Computed values

Q: What does r²SCAN+rVV10 give for the reaction O-H* + SiH2I2 → O-SiH2I* + HI at a full inhibitor layer of (dimethylamino)trimethylsilane (bound by SiMe3(NMe2) + H* → SiC3H9* + C2H7N; 2.8 per nm²) on OH-terminated amorphous SiO₂ (4.1 OH nm⁻²) (1.45 nm² supercell) (remark: one patch of a glass that a learned potential made; the slab has a lower form)?
A: The reacting H···I separation at the transition state is 2.33 angstrom, the reacting Si···O separation at the transition state is 1.88 angstrom, the reacting O···H separation at the transition state is 1.00 angstrom and the reacting Si···I separation at the transition state is 2.84 angstrom.

Q: What does ωB97M-V//r²SCAN+rVV10 give for the reaction O-H* + HfCl4 → O-HfCl3* + HCl at a full inhibitor layer of phenylphosphonic acid (bound by PhPO3H2 + OH* → PC6H5O3* + H* + H2O; 3.3 per nm²) on amorphous HfO2 with 6.7 OH per nm² (1.19 nm² cell) (remark: not checked against measurements; an unconfirmed saddle; one patch of a glass that a learned potential made)?
A: The E_TS relative to the separated reactants is -0.19 eV, the activation barrier relative to the adsorbed state is 1.21 eV and the shift of the transition-state energy by the inhibitor, inhibited less uninhibited surface, each at its best site is 1.42 eV.

Q: What does rev-vdW-DF2//r²SCAN+rVV10 give for tris(cyclopentadienyl)lanthanum adsorbed on a full inhibitor layer of aniline (bound by aniline → C6H6N* + ½ H2; 4.5 per nm²), less one molecule per cell, on clean TiN(100) (1.78 nm² supercell) (remark: not checked against measurements)?
A: The molecular adsorption energy (negative if bound) is -0.85 eV.

Task: estimate the transition-state theory on r²SCAN+rVV10 result for TaCl5 adsorbed on a full inhibitor layer of butanethiol (bound by BuSH → C4H9S* + ½ H2; 6.1 per nm²) on clean W(110) surface (1.48 nm² supercell) (remark: not checked against measurements; with estimated vibrations).
Answer: E_a(molecular desorption, 400 °C) in the Arrhenius rate law 0.54 eV, log10 of the pre-exponential factor for molecular desorption in s⁻¹ at 400 °C 16.7, log10 of the molecular desorption rate constant in s⁻¹ at 250 °C 11.4 and log10 of the molecular desorption rate constant in s⁻¹ at 400 °C 12.6